Calculated properties

formula, symmetry, case, method, remark, result
HfTiNbN3, Imm2, "(010) surface, 6.5 Å film", PBEsol, -, density of states N(E) averaged over approximately EF ± 0.2 eV 0.344 states/eV per atom
HfTiGe2Si2, C2, -, PET-OMat-S (machine-learned potential), -, min. optical phonon freq. at Γ (imag. as negative) 114.9 1/cm
Ge5SnN8, Pm, "neutral Sn_Ge (site 2 of 5), 28-atom supercell, referenced to the pure elements", r2SCAN, doubtful: it includes the strain energy of another functional's geometry, formation energy E_f 1.21 eV
PbCdTe2, R-3m, "(11-20) surface, 8.8 Å film", LDA, -, electron affinity χ 4.49 eV
VSe2, P-3m1, "2D slab, 2 ML", PBE+D3(BJ), not the ground state, net spin moment 0.15 μB per atom
MgHgZn2O4, P3m1, "(11-20) surface, 8.4 Å film", MACE-MPA-0 (machine-learned potential), -, surface energy 0.65 J/m2
Mg2CdHg3Te6, C2, -, PBE+D3(BJ), doubtful: it includes the strain energy of another functional's geometry, formation energy per atom -0.38 eV atom⁻¹
Th2Ga, I4/mcm, "Zn_Ga, 1 out of 8", r2SCAN+D4, -, substitutional energy 0.80 eV
Cr2GaC MAX phase, -, "neutral V_C, 32-site supercell", PBEsol, -, mean radial shift ⟨Δr⟩ of the defect's first neighbours (negative if inward) -0.124 Å; maximum host-atom displacement 0.125 Å
B2 CoAl, Pm-3m, "(110) surface, 6.0 Å film", PW91, doubtful: it includes the strain energy of another functional's geometry, surface energy 2.12 J/m2
SnGe3O8, C2/m, -, PBEsol, -, mean Ge–neighbor distance (6 nearest neighbors) 1.910 Å
CuPt-ordered Ga2PAs, R3m, -, r2SCAN, doubtful: it includes the strain energy of another functional's geometry, formation energy per atom -0.48 eV atom⁻¹